Computed values

Formula; Symmetry; Functional; Result
CuAu-type NaBi; -; r2SCAN+rVV10; "ε″ (interband, 0.5 eV) 6.6; ε″ (interband, 0.75 eV) 1.8; ε″ (interband, 1 eV) 0.77; ε″ (interband, 1.25 eV) 0.45; ε″ (interband, 1.5 eV) 0.36; ε″ (interband, 2 eV) 0.41"
Ca₂CuAl₄Ge₂; No. 139; r²SCAN; "average atomic basin volume of calcium from Bader analysis 14.7 Å³; average atomic basin volume of copper from Bader analysis 28.3 Å³; average atomic basin volume of aluminum from Bader analysis 10.8 Å³; average atomic basin volume of germanium from Bader analysis 36.9 Å³"